DFT results

## AgAuBr4 (C2/c, #15)
r2SCAN+rVV10 results
calculated density: 6.24 g/cc
decomposition energy ΔEd (compound minus competing phases): -33 meV/atom
cohesive energy (E_coh): 2.44 eV/atom

## Mn4FeCo10Ge5 (I4/m)
r²SCAN results
maximum local magnetic moment: 3.23 μB
magnetization: 1.32 T
magnitude of the spin polarization at the Fermi level: 89 %
ferromagnetic stabilization energy relative to the lowest competing magnetic order: 87 meV per magnetic atom

## K2LiScAs2 (Ibam, #72)
HSEsol results
computed E_gap: 1.8 eV

## Ni7Be3Zn2 (P4/mmm, #123)
r²SCAN results
bulk elastic modulus: 192 GPa

## ThTe3 (P2_1/m, #11)
r2SCAN+rVV10 results
magnetic moment: 0.0 μ_B/atom

## Zn3MoN4 (I-42m, #121)
r2SCAN+rVV10 results
calculated density: 6.05 g/cc
decomposition energy ΔEd (compound minus competing phases): 13 meV/atom
cohesive energy (E_coh): 4.16 eV/atom

## W4Si8N16Se3 (P1, #1)
r2SCAN+rVV10 results
volume per atom: 14 A^3/atom

## LuHfAsSe (R3m, #160)
r²SCAN results
magnetic moment: 0.0 μ_B/atom

## Zn3Sn2ON4 (Cc)
r²SCAN results
volume per atom: 13 A^3/atom

## CsNaTiS3 (Cmcm, #63)
HSE results
computed E_gap: 2.2 eV

## Co7Ge (Cmmm)
r²SCAN results
maximum local magnetic moment: 2.10 μB
magnetization: 1.67 T
magnitude of the spin polarization at the Fermi level: 65 %
ferromagnetic stabilization energy relative to the lowest competing magnetic order: 118 meV per magnetic atom

## Sc3Si (Cmcm, #63)
GGA-PBE results
computed E_gap: 0.0 eV

## TlCr(SO4)2 (P-3m1, #164)
r²SCAN results
formation enthalpy: -1.6 eV/atom

## Cu2MoSe4 (P-42c, #112)
r²SCAN results
r2SCAN electronic dielectric constant: 7.38

## Cs2MnBr5 (P4/mmm)
r²SCAN results
maximum local magnetic moment: 3.79 μB
magnetization: 0.00 T
ferromagnetic stabilization energy relative to the lowest competing magnetic order: -58 meV per magnetic atom

## CoF3 (R-3c, #167)
r²SCAN results
calculated density: 4.00 g/cc
cohesive energy (E_coh): 4.00 eV/atom
experiment: density = 3.88 g/cm³ (hexagonal), cohesive energy = 3.77 eV per atom (heats of formation)